Computed values

With DFT-PBEsol, we obtain for a neutral Zn-on-Pd antisite (site 1 of 7) in Pd14ZnAs (Amm2) (32-atom cell) a D(E) averaged from about 0.4 eV below to about 0.4 eV above EF of 1.080 states/eV per atom.
With r2SCAN+SOC, we obtain for Ca2PtGe2 (C2/m) a D(E) averaged from about 0.4 eV below to about 0.4 eV above EF of 0.390 states/eV per atom.
With r2SCAN+SOC, we obtain for the point defect H_i⁰ in rhombohedral Sc8As3Te4S (R-3m, No. 166) (32-atom host supercell) a D(E) averaged from about 0.4 eV below to about 0.4 eV above EF of 0.434 states/eV per atom.
With N12, we obtain for the point defect Ti_Pt in L11 CuPt (1 out of 16) a D(E) averaged from about 0.4 eV below to about 0.4 eV above EF of 0.507 states/eV per atom.
With DFT-r2SCAN, we obtain for the point defect Cu_Mn in orthorhombic NiCo5Mn2 (Cmmm, No. 65) (1 out of 8) a D(E) averaged from about 0.4 eV below to about 0.4 eV above EF of 0.922 states/eV per atom, a spin polarisation in the vicinity of the Fermi level of -40.30 %, a total magnetic moment per cell of 59.27 Bohr magnetons and a highest spin moment of any atom of 3.253 Bohr magnetons.
Calculations on Al substituting for W (10-fold site) in NbWS3Te (Pmm2) (1 in 4) with HSEsol+SOC yield a D(E) averaged from about 0.4 eV below to about 0.4 eV above EF of 0.266 states/eV per atom.
Calculations on the point defect Mn_Nb in hexagonal Au2Nb (P6/mmm, No. 191) (1 out of 9) with DFT-HSE06 yield a D(E) averaged from about 0.4 eV below to about 0.4 eV above EF of 0.295 states/eV per atom, a spin polarisation in the vicinity of the Fermi level of 7.44 % and a highest spin moment of any atom of 4.541 Bohr magnetons.
With DFT-r2SCAN, we obtain for tetragonal MoCoCa2O6 (I4/m, No. 87) a D(E) averaged from about 0.4 eV below to about 0.4 eV above EF of 0.181 states/eV per atom and a highest spin moment of any atom of 2.673 Bohr magnetons.